Calculated properties

Q: What does PET-OMAD-S (machine-learned potential) give for Pb₆HgSTe₆ [R3m]?
A: The E_form is -0.34 eV atom⁻¹.

Q: What does HSE06 give for MnCu₁₄Sn [P4/mmm]?
A: The E_form is -0.01 eV atom⁻¹.

Q: What does rVV10 give for C8H24Cl2CuN4O8 [P-1]?
A: The E_form is -0.21 eV atom⁻¹.

Task: estimate the SevenNet-l3i5+D3(BJ) (machine-learned potential) result for C₇H₆FN₃O₄S₂ [P1].
Answer: E_form -0.43 eV atom⁻¹

Q: What does rev-vdW-DF2 give for ordered Mg₁.₅Cd₀.₅SnO₃ [P4mm]?
A: The E_form is -1.79 eV atom⁻¹.

Q: What does r2SCAN give for Pd5Al [Pmmn]?
A: The E_form is -0.44 eV atom⁻¹.

Task: estimate the OFR2 result for TaW₈ [I4/mmm] (remark: doubtful: it includes the strain energy of another functional's geometry).
Answer: E_form -0.05 eV atom⁻¹

Task: estimate the r2SCAN result for CrVO4-type GaPO4 [Cmcm].
Answer: E_form -2.33 eV atom⁻¹
In experiments on GaPO4 (trigonal, P3121), the formation enthalpy is -1413 kJ/mol.

Task: estimate the PET-OMat-S (machine-learned potential) result for MoTeSe [Pmn2₁].
Answer: E_form -0.19 eV atom⁻¹

Q: What does PBEsol give for CaLaGaPb [Amm2]?
A: The E_form is -0.56 eV atom⁻¹.

Q: What does WC give for SrMoWS₆ [C2/m] (remark: doubtful: it includes the strain energy of another functional's geometry)?
A: The E_form is -0.95 eV atom⁻¹.

Task: estimate the vdW-DF2 result for COS [R3m].
Answer: E_form -0.80 eV atom⁻¹

Task: estimate the LDA result for TlSiTe3 [C2/m] (remark: doubtful: it includes the strain energy of another functional's geometry).
Answer: E_form -0.01 eV atom⁻¹

Task: estimate the MACE-MPA-0 (machine-learned potential) result for HgBe3S3Te [P3m1].
Answer: E_form -0.53 eV atom⁻¹

Task: estimate the PBEsol+D3 result for Zn₃Hg₃Se₅Te [P3m1] (remark: doubtful: it includes the strain energy of another functional's geometry).
Answer: E_form -0.33 eV atom⁻¹

Task: estimate the r2SCAN result for Li₃LuBi₂ [P3̄m1].
Answer: E_form -0.76 eV atom⁻¹

Q: What does LDA give for UIrGa₅ [P4/mmm]?
A: The E_form is -0.41 eV atom⁻¹.

Task: estimate the PET-OMat-S (machine-learned potential) result for B₂Al₂AsSb₃ [Fmm2].
Answer: E_form 0.22 eV atom⁻¹

Task: estimate the r2SCAN result for SrTlO6I [P312].
Answer: E_form -1.29 eV atom⁻¹

Task: estimate the PBEsol result for SrLaCu₂Ga₁₂ [I4/mmm].
Answer: E_form -0.37 eV atom⁻¹

Task: estimate the PET-MAD-S 1.6 (machine-learned potential) result for Pd5AuSb [P4/mmm].
Answer: E_form -0.25 eV atom⁻¹

Q: What does LAK give for TiW₂AlC₂ [P6₃/mmc] (remark: doubtful: it includes the strain energy of another functional's geometry)?
A: The E_form is -0.40 eV atom⁻¹.

Q: What does optPBE-vdW give for Hf₂MnAu₉ [P4/mmm]?
A: The E_form is -0.16 eV atom⁻¹.

Task: estimate the r2SCAN result for BiSbO₄ [Cmc2₁].
Answer: E_form -1.52 eV atom⁻¹

Q: What does r²SCAN+rVV10 give for Ni2Al3 [I4/mmm]?
A: The E_form is -0.53 eV atom⁻¹.
In experiments on Ni2Al3 (P-3m1), the formation enthalpy is -282.42 kJ/mol (298 K).

Task: estimate the MS1 result for Sn₂SiPTe₂ [P4̄m2] (remark: doubtful: it includes the strain energy of another functional's geometry).
Answer: E_form 0.24 eV atom⁻¹

Q: What does r2SCAN give for Sc₄BiTe₂Se [I4/mmm]?
A: The E_form is -1.28 eV atom⁻¹.

Task: estimate the r2SCAN result for La₈Hg₂Ag [C2/m].
Answer: E_form -0.28 eV atom⁻¹

Q: What does MACE-MPA-0 (machine-learned potential) give for CrPt₂ [Cm]?
A: The E_form is -0.08 eV atom⁻¹.

Q: What does r2SCAN give for Mg₂CuAlTe₄ [I4̄2m]?
A: The E_form is -0.72 eV atom⁻¹.

Q: What does rev-vdW-DF2 give for ZrNiSn [Cmcm]?
A: The E_form is -0.44 eV atom⁻¹.

Task: estimate the HSE06 result for Lu₂AsTe [P6̄m2] (remark: doubtful: it includes the strain energy of another functional's geometry).
Answer: E_form -1.48 eV atom⁻¹